DFT results

* Ag2CdSnS2Se2 in C2, no. 5, neutral interstitial tin, 32-atom simulation cell, with respect to the elemental phases: r2SCAN meta-GGA formation energy 1.44 eV
* BaCaCdPBi in Cmc21: SevenNet-0 (machine-learned potential) shear modulus (Hill average) 8.66 GPa, Young's modulus (Hill average) 23.79 GPa, highest zone-centre vibration of the computed cell 213.8 cm⁻¹, Poisson's ratio (Hill average) 0.373, longitudinal speed of sound in a polycrystal 2.753 km/s, transverse speed of sound in a polycrystal 1.240 km/s
* (110) B27-titanium monoboride surface, t_film = 8.1 Å: DFT-LDA (remark: doubtful: it includes the strain energy of another functional's geometry) surface energy 3.59 J/m²
* Pd6NiCu in P4/mmm, no. 123, aluminum replacing nickel, 1 out of 4: DFT (PBEsol) density of states within about 0.4 eV of the Fermi level 1.282 states/eV per atom, spin polarisation near the Fermi level -15.53 %, net spin moment of the cell 2.656 μB, largest spin moment on one atom 0.574 μB
* HfNiSi3 in Cmmm, no. 65: optPBE-vdW density of states within about 0.2 eV of the Fermi level 0.201 states/eV per atom
* 1T-zirconium(IV) telluride in P-3m1, no. 164: rVV10 density of states within about 0.4 eV of the Fermi level 0.341 states/eV per atom
* NiAs-type aluminium arsenide, tellurium replacing arsenic, 1 out of 18: r2SCAN meta-GGA lattice constant a 3.770 Å, lattice constant c 5.971 Å, mean distance from the doped site to its 6 nearest neighbours 2.819 Å, change in volume per atom 1.713 %
* Mg2ZnO3 in Cmc21, no. 36: DFT-LDA volume 11.6 Å³ per atom